Computed values

Within HSE06, substitutional Pb on the Al site in K2AlH5 (P4/mmm) (substituted fraction x = 1/4) is found to have a theoretical max. energy gap near E_F of 0.728 eV, a theoretical gap between the highest occupied and lowest unoccupied levels of 0.212 eV, a total spin moment m_s of the cell of 1 μ_B and a largest local spin magnetic moment μ_spin of 0.124 μ_B.

Within r²SCAN, a neutral vacancy on the Hf sublattice (site 1 of 2) in HfAs (R3m) (28 atoms/cell) is found to have an average outward displacement of the defect's nearest neighbors of -0.052 Å and a maximum atomic displacement in the host lattice of 0.121 Å.

Within LDA, BaMg6Al2 (P4/mmm) is found to have a bulk elastic modulus of 41 GPa.

The (110) facet of Fe8Ga (I4/mmm) (6.0 Å slab) was studied in BEEF-vdW, where its average DOS within approximately ±0.2 eV of the Fermi level equals 1.229 states/eV per atom, its electron spin polarization in an energy window around E_F equals -66.46 % and its largest local spin magnetic moment μ_spin equals 2.702 μ_B.

The (10-10) facet of Ca3NiAl3Si2 (P-62m) (17.7 Å slab) was studied in BLYP, where its vacuum work function equals 2.13 eV.

Substitutional Ir on the Os site in Li4OsH6 (R-3c) (substituted fraction x = 1/4) was studied in r²SCAN+rVV10 (remark: doubtful), where its total spin moment m_s of the cell equals 0.407 μ_B and its largest local spin magnetic moment μ_spin equals 0.070 μ_B.

Within PBEsol, the (100) surface of SrRhGe3 (I4mm) (8.8 Å film) is found to have a surface energy of 1.00 J/m^2.

Within r²SCAN+rVV10, Pb substituting for Sn in In3SnBi (P-1) (1 in 6) (remark: doubtful: it includes the strain energy of another functional's geometry) is found to have an energy of substitution of -0.12 eV.